With an independent-particle absorption spectrum (r²SCAN, shifted to HSE06's gap), we obtain for GaLuSeS (R3m) a high-frequency dielectric constant ε∞ in the independent-particle approximation of 7.72, a static birefringence Δn (IPA) of 0.074, a static refractive index in the independent-particle approximation of 2.78, a spread in the absorption edge across light polarizations of 0.23 eV and a calculated energy of the absorption threshold above the fundamental gap of 1.37 eV.